Simulation summary

ZrPtGa (space group P-62m)
functional: DFT (r2SCAN)
remark: not checked against measurements; the lattice has imaginary phonons at 295 K in one or more functionals
Sharvin conductance per unit area through the (0001) plane: 0.528 ×10¹⁵ S/m²
Sharvin conductance per unit area through the (10-10) plane: 0.0660 ×10¹⁵ S/m²
Sharvin conductance per unit area through the (11-20) plane: 0.0655 ×10¹⁵ S/m²
Sharvin conductance per unit area through the (10-11) plane: 0.456 ×10¹⁵ S/m²
orientation-averaged ballistic conductance per unit area: 0.270 ×10¹⁵ S/m²

HfAu3 (space group Pmmn), cell chosen so that a < b
functional: LAK
remark: not checked against measurements
Sharvin conductance per unit area through the (001) plane: 0.373 ×10¹⁵ S/m²
Sharvin conductance per unit area through the (100) plane: 0.496 ×10¹⁵ S/m²
Sharvin conductance per unit area through the (010) plane: 0.697 ×10¹⁵ S/m²
Sharvin conductance per unit area through the (110) plane: 0.558 ×10¹⁵ S/m²
Sharvin conductance per unit area through the (101) plane: 0.466 ×10¹⁵ S/m²
Sharvin conductance per unit area through the (011) plane: 0.549 ×10¹⁵ S/m²

TaIr (space group Pmma)
functional: LAK
remark: not checked against measurements; the lattice has imaginary phonons at 295 K in one or more functionals
Sharvin conductance per unit area through the (001) plane: 0.700 ×10¹⁵ S/m²
Sharvin conductance per unit area through the (100) plane: 0.642 ×10¹⁵ S/m²
Sharvin conductance per unit area through the (010) plane: 0.974 ×10¹⁵ S/m²
Sharvin conductance per unit area through the (110) plane: 0.972 ×10¹⁵ S/m²
Sharvin conductance per unit area through the (101) plane: 0.704 ×10¹⁵ S/m²
Sharvin conductance per unit area through the (011) plane: 0.967 ×10¹⁵ S/m²

WNi4 (space group I4/m)
functional: DFT (r2SCAN)
remark: not checked against measurements
Sharvin conductance per unit area through the (001) plane: 0.754 ×10¹⁵ S/m²
Sharvin conductance per unit area through the (100) plane: 0.543 ×10¹⁵ S/m²
Sharvin conductance per unit area through the (110) plane: 0.545 ×10¹⁵ S/m²
Sharvin conductance per unit area through the (101) plane: 0.700 ×10¹⁵ S/m²
Sharvin conductance per unit area through the (111) plane: 0.675 ×10¹⁵ S/m²
orientation-averaged ballistic conductance per unit area: 0.618 ×10¹⁵ S/m²

CaCu9Cd2 (space group P4/mbm), r2SCAN structure
functional: DFT (r2SCAN)
Sharvin conductance per unit area through the (001) plane: 0.594 ×10¹⁵ S/m²
Sharvin conductance per unit area through the (100) plane: 0.700 ×10¹⁵ S/m²
Sharvin conductance per unit area through the (110) plane: 0.682 ×10¹⁵ S/m²
Sharvin conductance per unit area through the (101) plane: 0.630 ×10¹⁵ S/m²
Sharvin conductance per unit area through the (111) plane: 0.659 ×10¹⁵ S/m²

YCoGe2 (space group Cmcm)
functional: DFT (r2SCAN)
remark: not checked against measurements
Sharvin conductance per unit area through the (111) plane: 0.650 ×10¹⁵ S/m²
orientation-averaged ballistic conductance per unit area: 0.554 ×10¹⁵ S/m²